DFT results

trigonal SnMgAcH (P3m1)
functional: r2SCAN+rVV10
density-of-states mass of the electrons: 0.25 mₑ
electron mass in the lightest direction: 0.20 mₑ
electron mass in the heaviest direction: 0.42 mₑ
electrons' distance to the next band at their edge: 2.02 eV
density-of-states mass of the holes: 0.93 mₑ
hole mass in the lightest direction: 0.68 mₑ

chalcopyrite MnGeAs2
functional: r2SCAN
density-of-states mass of the electrons: 0.77 mₑ
electron mass in the lightest direction: 0.62 mₑ
electron mass in the heaviest direction: 1.27 mₑ
electrons' distance to the next band at their edge: 0.09 eV
density-of-states mass of the holes: 2.74 mₑ
hole mass in the lightest direction: 0.85 mₑ

Sr6Si2NH (I4/m)
functional: r2SCAN
density-of-states mass of the electrons: 0.53 mₑ
electron mass in the lightest direction: 0.21 mₑ
electron mass in the heaviest direction: 0.40 mₑ
electrons' distance to the next band at their edge: 0.01 eV
density-of-states mass of the holes: 1.11 mₑ
hole mass in the lightest direction: 0.28 mₑ

orthorhombic Ga2ZnSiN4 (Pmn2_1)
functional: r2SCAN
density-of-states mass of the electrons: 0.26 mₑ
electron mass in the lightest direction: 0.25 mₑ
electron mass in the heaviest direction: 0.28 mₑ
electrons' distance to the next band at their edge: 2.36 eV
density-of-states mass of the holes: 1.65 mₑ
hole mass in the lightest direction: 1.18 mₑ